BiSb3S2Se2Te2 in Pm by PET-OMat-S (machine-learned potential) (remark: doubtful: it includes the strain energy of another functional's geometry) => alloy formation enthalpy from the P21/m parent compounds Sb2SSeTe and Bi2SSeTe 3.926 meV/atom
BiSbSSeTe in Pm by r2SCAN-L (remark: doubtful: it includes the strain energy of another functional's geometry) => alloy formation enthalpy from the P21/m parent compounds Sb2SSeTe and Bi2SSeTe 4.124 meV/atom